Crystal, Symmetry, System, Method, Remark, Result
TaP, I4_1md, "unsupported 3.04-nm-thick nanosheet with (112) faces, made, 28 atomic layers thick, inequivalent surfaces, Ta termination on top", DFT (r2SCAN), "not checked against measurements; magnetic here, unlike the bulk, perhaps spuriously", energy per atom relative to the bulk crystal at 0 K 0.152 eV per atom; (E − E_bulk)/A at 0 K (A the nominal surface area) 2.35 J/m^2
subsurface F_i beneath Si/Ti-terminated Ti5Si3(0001), -, "10.4 F/nm² adlayer (5 per cell), weakest-bound atom placed in its most stable position at most 2.15 Å beneath the surface, all others adsorbed", r²SCAN+rVV10 on rescaled rev-vdW-DF2 geometries, "the same calculation in rev-vdW-DF2 missed its lab check on pure metals; the slab may have a lower magnetic state; reference state: metastable, as a structure with one of the layer's atoms under the surface lies lower", ΔE vs. F(ads) -1.37 eV
gas-phase reaction Pt(CH3)2(CO)2 + CH3OH → Pt(CH3O)(CH3)(CO)2 + CH4, -, -, r²SCAN-D4//ωB97X-D3(BJ), the same calculation in ωB97M-V missed its lab check on activation energies, "enthalpy of activation at 298 K (singlet pathway, from separated reactants) 134.1 kJ/mol"
a-InGaZnO (In:Ga:Zn = 2:1:3), -, O atom (of those within 4 Å) whose 1s level changes most at an O vacancy (charge 0), LAK with a full core hole on r²SCAN geometries, such values missed their lab check; a learned potential made the glass; some sites may ionize in a larger cell; some sites include a lasting rearrangement of the glass, "standard deviation (1σ) of the O K-edge absorption centroid shift over 27 sites 0.17 eV; shift of the intensity-weighted mean energy of the oxygen K-edge absorption from the same atom's defect-free value, averaged across the 3 sites where the absorber is bound to 2 In and 1 Ga -0.23 eV; shift of the intensity-weighted mean energy of the oxygen K-edge absorption from the same atom's defect-free value, averaged across the 4 sites where the absorber is bound to 2 In and 2 Zn 0.08 eV; O K-edge XANES centre-of-gravity shift relative to the defect-free host at the same atom, averaged over the 5 sites coordinated by 1 In, 1 Ga and 2 Zn -0.16 eV"